Simulation summary

Formula  Space group  System  Theory  Remark  Result
FeNa<sub>2</sub>Se<sub>2</sub>  Ibam, orthorhombic  neutral native iron interstitial (Fe<sub>i</sub>), relative to the pure elements, supercell of 30 atoms  PET-OMat-S (machine-learned potential)  not the ground state  formation energy 1.7 eV
Ga<sub>2</sub>Mg(110) surface  I4/mmm, tetragonal  10.7 Å slab  PET-OMat-S (machine-learned potential)  -  surface energy 0.5 J/m²
InTi<sub>5</sub>  Amm2, orthorhombic  -  r2SCAN+D3(BJ)  -  formation energy -0.1 eV per atom
quartz-type germanium dioxide  -  molybdenum substituting for germanium (MoGe), substitution level 1/9  HSE  doubtful: differences from other cells or methods may come from unequal k-meshes, smearings or other settings  largest spin moment on one atom 1.129 μB
RhBa<sub>2</sub>  P-3m1, trigonal  -  r²SCAN  -  density of states within about 0.4 eV of the Fermi level 0.603 states/eV per atom
AgAuPd<sub>2</sub>Sc<sub>4</sub>  R-3m, rhombohedral  neutral palladium antisite on the gold site (PdAu), relative to the pure elements, supercell of 32 atoms  TM  doubtful: it includes the strain energy of another functional's geometry  formation energy -0.2 eV
NiFe<sub>3</sub>B<sub>2</sub>  Fmm2, orthorhombic  -  GGA-PBEsol  -  mean distance from Ni to its 15 nearest neighbours 2.465 Å
In2Ga2N3As  R3m  Mg substituting for In (4-fold site), 1 in 8  PET-OMat-S (machine-learned potential)  -  substitution energy -1.6 eV
Zn<sub>3</sub>CdSe<sub>2</sub>Te<sub>2</sub>  P3m1, trigonal  aluminum substituting for cadmium (AlCd), substitution level 1/4  mBEEF  doubtful: it includes the strain energy of another functional's geometry  substitution energy 0.5 eV
TiNaCs<sub>2</sub>F<sub>6</sub>(110) surface  Fm-3m, cubic  12.3 Å slab  GGA-PBEsol  -  density of states within about 0.2 eV of the Fermi level 0.629 states/eV per atom; spin polarisation near the Fermi level 100 %; largest spin moment on one atom 0.829 μB
Sr3Zn8Ga3  C2/m  neutral Zn vacancy (6-fold site), 28-atom cell  r²SCAN  -  mean outward shift of the defect site's first shell of neighbours 0.106 Å; largest shift of a host atom 0.281 Å
AlCu<sub>2</sub>Co<sub>2</sub>  I4/mmm, tetragonal  -  SevenNet-l3i5 (machine-learned potential)  doubtful: it relaxed to a cell whose proportions differ from the given one's by over 8%  bulk modulus 166 GPa
Pd<sub>2</sub>Co<sub>3</sub>Fe<sub>5</sub>  C2/m, monoclinic  -  MACE-MPA-0 (machine-learned potential)  -  volume 13 Å³ per atom
CuSbTe  P2<sub>1</sub>3, cubic  phosphorus substituting for tellurium (PTe), substitution level 1/8  GGA-PBEsol  -  density of states within about 0.4 eV of the Fermi level 0.433 states/eV per atom
HgAgCuSiSe<sub>2</sub>Te<sub>2</sub>  Aem2, orthorhombic  -  HSE  -  onset of strong absorption (10 per μm) 2.135 eV; reflectance at 589 nm 33.51 %; refractive index at 589 nm 3.697; extinction coefficient at 589 nm 0.424; refractive index at 193 nm 2.044; extinction coefficient at 193 nm 1.798
ZnPd<sub>6</sub>Cr  Pmmm, orthorhombic  gold substituting for zinc (AuZn), substitution level 1/4  GGA-PBEsol  -  lattice constant a 3.853 Å; lattice constant b 3.855 Å; lattice constant c 7.701 Å; mean distance from the doped site to its 12 nearest neighbours 2.773 Å; change in volume per atom 0.899 %
YScIn2N4  P4mm  Sn substituting for In (site 1 of 2), 1 in 8  r²SCAN  -  theoretical widest gap near the Fermi level 1.031 eV; theoretical gap between filled and empty levels 0.000 eV
Mo<sub>4</sub>HfSc  F-43m, cubic  tantalum substituting for molybdenum (TaMo), substitution level 1/16  rev-vdW-DF2  -  density of states within about 0.4 eV of the Fermi level 0.885 states/eV per atom
Ga2S3  I41md  Co substituting for Ga, 1 in 16  r²SCAN  -  theoretical gap between filled and empty levels 0.454 eV
chalcopyrite copper aluminum diselenide  -  -  r²SCAN  -  elastic constant C33 101.1 GPa; elastic constant C44 43.13 GPa; Poisson's ratio (Hill average) 0.309; longitudinal speed of sound in a polycrystal 4.885 km/s; transverse speed of sound in a polycrystal 2.567 km/s; elastic Debye temperature 306.9 K
tricobalt nitride  P6<sub>3</sub>22, hexagonal  hydrogen substituting for nitrogen (HN), substitution level 1/6  WC  doubtful: it includes the strain energy of another functional's geometry  substitution energy 0.5 eV
La<sub>2</sub>RbCsO<sub>4</sub>  P-6m2, hexagonal  neutral cesium vacancy (VCs), 32-site supercell  r²SCAN  -  net spin moment of the cell 1 μB; largest spin moment on one atom 0.083 μB
AlNaSe<sub>2</sub>  C2/m, monoclinic  neutral selenium antisite on the sodium site (SeNa), 48-site supercell  GGA-PBEsol  -  theoretical widest gap near the Fermi level 1.506 eV; theoretical gap between filled and empty levels 0.381 eV
Zn<sub>4</sub>STe<sub>3</sub>  P-43m, cubic  -  SCAN  doubtful: it includes the strain energy of another functional's geometry  formation energy -0.5 eV per atom